Q: What does transition-state theory on r²SCAN+rVV10 give for the reaction [C4H9S]* + HfI4 → I* + [C4H9S]HfI3 at a full inhibitor layer of butanethiol (bound by BuSH → C4H9S* + ½ H2; 6.1 per nm²), less one molecule per cell, on clean Cu(111) (1.48 nm² cell, gas at 10 Pa) (remark: not checked against measurements; from a constrained structure, not a true saddle; with estimated vibrations)?
A: The lg(A/s⁻¹) for the forward reaction of the adsorbed reactant, T = 250 °C is 12.7, the log10(k/s⁻¹) from the adsorbed state at 250 °C is -0.4 and the log10 of the reactive uptake coefficient at 250 °C is -12.9.

Q: What does transition-state theory on r²SCAN+rVV10 give for the reaction MoO2Br* + H2 → (MoO2Br·H2)* (with its H-H bond parted) on a-MoO$_3$ (4.1 OH nm⁻²), modelling the native oxide of molybdenum, bearing the surface product of O-H* + MoO$_2$Br$_2$ → O-MoO$_2$Br* + HBr (1.46 nm² cell, gas at 10 Pa) (remark: not checked against measurements; a structure isn't fully relaxed; one patch of a glass that a learned potential made; the path was followed in a higher electronic state; the precursor's own reaction is doubtful; with estimated vibrations)?
A: The lg(A/s⁻¹) for the forward reaction of the adsorbed reactant, T = 250 °C is 9.5 and the log10(k/s⁻¹) from the adsorbed state at 250 °C is -6.7.

Task: estimate the transition-state theory on r²SCAN+rVV10 result for the reaction [C4H9S]* + Hf(OiPr)4 → OiPr* + [C4H9S]Hf(OiPr)3 (Hf(OiPr)4 = tetraisopropoxohafnium) at a full inhibitor layer of butanethiol (bound by BuSH → C4H9S* + ½ H2; 6.1 per nm²), less one molecule per cell, on clean W(110) (1.48 nm² cell, gas at 10 Pa) (remark: not checked against measurements; from a constrained structure, not a true saddle; the reference layer relaxed to a lower form; with estimated vibrations).
Answer: lg(A/s⁻¹) for the forward reaction of the adsorbed reactant, T = 250 °C 10.3 and log10(k/s⁻¹) from the adsorbed state at 250 °C -53.7

Task: estimate the transition-state theory on r²SCAN+rVV10 result for the reaction Hf(NMe2)4 → HfC6H18N3* + C2H6N* (Hf(NMe2)4 = tetrakis(dimethylamido)hafnium) at a full inhibitor layer of butanethiol (bound by BuSH → C4H9S* + ½ H2; 5.0 per nm²), less one molecule per cell, on (110) face of molybdenum with a half monolayer of atomic oxygen adsorbed in threefold hollow positions (2×1 periodicity) (1.82 nm² cell, gas at 10 Pa) (remark: not checked against measurements; from a constrained structure, not a true saddle; the inhibitors move aside, over an unknown barrier; the reference layer relaxed to a lower form; with estimated vibrations).
Answer: lg(A/s⁻¹) for the forward reaction of the adsorbed reactant, T = 250 °C 7.8 and log10(k/s⁻¹) from the adsorbed state at 250 °C -21.6

Task: estimate the transition-state theory on r²SCAN+rVV10 result for the reaction Hf(NMe2)4 → Hf(NMe2)3* + NMe2* (Hf(NMe2)4 = tetrakis(dimethylamido)hafnium) at a full inhibitor layer of aniline (bound by aniline + OH* → C6H6N* + H2O; 4.9 per nm²), less one molecule per cell, on hydroxylated (0001) face of hexagonal wurtzite ZnO with OH in bridging positions at 5.6 groups per nm² (1.44 nm² cell, gas at 10 Pa) (remark: not checked against measurements; from a constrained structure, not a true saddle; the polar slab has an unscreened field; with estimated vibrations).
Answer: lg(A/s⁻¹) for the forward reaction of the adsorbed reactant, T = 250 °C 7.7 and log10(k/s⁻¹) from the adsorbed state at 250 °C -29.0

Task: estimate the transition-state theory on r²SCAN+rVV10 result for the reaction RuO4 → RuO3* + O* at a full inhibitor layer of 1-hexyne (bound by BuCCH → C6H9* + ½ H2; 5.6 per nm²) on pristine TiN(100) (1.78 nm² cell, gas at 10 Pa) (remark: not checked against measurements; a surface atom is drawn up, over an unknown barrier; from a constrained structure, not a true saddle; its electronic state is in doubt; the adsorbed precursor is ionized, so this holds only at about one per cell; the inhibitors move aside, over an unknown barrier; the top may be a constrained point on the way into the layer; the top of the way in, as none of the reaction's own was located; with estimated vibrations).
Answer: lg(A/s⁻¹) for the forward reaction of the adsorbed reactant, T = 250 °C 12.1 and log10(k/s⁻¹) from the adsorbed state at 250 °C 10.2

Q: What does transition-state theory on r²SCAN+rVV10 give for the reaction O-H* + Ru(tmm)(CO)3 → O-Ru(CO)3(tmm·H)* (Ru(tmm)(CO)3 = tricarbonyl(trimethylenemethane)ruthenium) at a full inhibitor layer of butanethiol (bound by BuSH → C4H9S* + H*; 0.7 per nm²) on amorphous SiO$_2$ dried to 1.4 free OH per nm², with strained Si atoms exposed (1.45 nm² cell, gas at 10 Pa) (remark: not checked against measurements; from a constrained structure, not a true saddle; one patch of a glass that a learned potential made; the slab has a lower form; the true top may be higher; with estimated vibrations)?
A: The lg(A/s⁻¹) for the forward reaction of the adsorbed reactant, T = 250 °C is 12.6 and the log10(k_−1/s⁻¹) for the reverse step at 250 °C is 0.3.

Q: What does transition-state theory on r²SCAN+rVV10 give for the reaction O-H* + HfCp(OMe)3 → O-Hf(C5H5)(OMe)2* + MeOH (HfCp(OMe)3 = (cyclopentadienyl)trimethoxohafnium) at a full inhibitor layer of bis(dimethylamino)dimethylsilane (bound by SiMe2(NMe2)2 + H* → SiC4H12N* + C2H7N; 1.7 per nm²) on amorphous HfO2 with 6.7 OH per nm² (1.19 nm² cell, gas at 10 Pa) (remark: not checked against measurements; from a constrained structure, not a true saddle; includes a rearrangement of the surface; one patch of a glass that a learned potential made; the top may be a constrained point on the way into the layer; with estimated vibrations)?
A: The lg(A/s⁻¹) for the forward reaction of the adsorbed reactant, T = 250 °C is 8.1 and the log10(k/s⁻¹) from the adsorbed state at 250 °C is 0.6.

Task: estimate the transition-state theory on r²SCAN+rVV10 result for the reaction HfCp(NMe2)3 → C11H22HfN3* + H* (by C-H scission; HfCp(NMe2)3 = (cyclopentadienyl)tris(dimethylamido)hafnium) at a full inhibitor layer of octylphosphonic acid (bound by OctPO3H2 → PC8H18O3* + ½ H2; 5.7 per nm²), less one molecule per cell, on clean Ru(0001) (1.57 nm² cell, gas at 10 Pa) (remark: not checked against measurements; from a constrained structure, not a true saddle; the inhibitors move aside, over an unknown barrier; the reference layer relaxed to a lower form; with estimated vibrations).
Answer: lg(A/s⁻¹) for the forward reaction of the adsorbed reactant, T = 250 °C 8.4 and log10(k/s⁻¹) from the adsorbed state at 250 °C -54.9

Q: What does transition-state theory on r²SCAN+rVV10 give for the reaction [C4H9S]* + HfCl4 → Cl* + [C4H9S]HfCl3 at a full inhibitor layer of butanethiol (bound by BuSH + OH* → C4H9S* + H2O; 5.8 per nm²), less one molecule per cell, on hexagonal-phase La$_2$O$_3$(0001) hydroxylated to 10.0 OH groups/nm² (1.20 nm² cell, gas at 10 Pa) (remark: not checked against measurements; from a constrained structure, not a true saddle; other bonds change too; the slab has a lower form; the surface has many forms, and lower ones may exist; the true top may be higher; with estimated vibrations)?
A: The lg(A/s⁻¹) for the forward reaction of the adsorbed reactant, T = 250 °C is 10.0 and the log10(k/s⁻¹) from the adsorbed state at 250 °C is 2.4.

Task: estimate the transition-state theory on r²SCAN+rVV10 result for the reaction MoCl5 → MoCl4* + Cl* at a full inhibitor layer of FC6H4NH2 (bound by FC6H4NH2 + OH* → C6H5NF* + H2O; 3.6 per nm²), less one molecule per cell, on amorphous Al2O3 with 7.2 OH per nm² (1.11 nm² cell, gas at 10 Pa) (remark: not checked against measurements; an unconfirmed saddle; one patch of a glass that a learned potential made; the slab has a lower form; with estimated vibrations).
Answer: lg(A/s⁻¹) for the forward reaction of the adsorbed reactant, T = 400 °C 12.9 and log10(k/s⁻¹) from the adsorbed state at 400 °C 6.2

Task: estimate the transition-state theory on r²SCAN+rVV10 result for the reaction Ge-H* + MoO2Cl2 → Ge-(MoO2Cl2·H)* on Ge(100)-(2×1):H with one H per dimer atom (1.28 nm² cell, gas at 10 Pa) (remark: this method missed its lab check on sticking probabilities; with estimated vibrations).
Answer: lg(A/s⁻¹) for the forward reaction of the adsorbed reactant, T = 250 °C 12.2 and log10(k/s⁻¹) from the adsorbed state at 250 °C 4.6

Task: estimate the transition-state theory on r²SCAN+rVV10 result for the reaction [C2H3O2]* + Hf(NMe2)4 → NMe2* + [C2H3O2]Hf(NMe2)3* (Hf(NMe2)4 = tetrakis(dimethylamido)hafnium) at a full inhibitor layer of acetic acid (bound by AcOH → C2H3O2* + ½ H2; 7.2 per nm²), less one molecule per cell, on clean Pt(111) (1.67 nm² cell, gas at 10 Pa) (remark: not checked against measurements; from a constrained structure, not a true saddle; with estimated vibrations).
Answer: lg(A/s⁻¹) for the forward reaction of the adsorbed reactant, T = 250 °C 13.1 and log10(k/s⁻¹) from the adsorbed state at 250 °C -18.9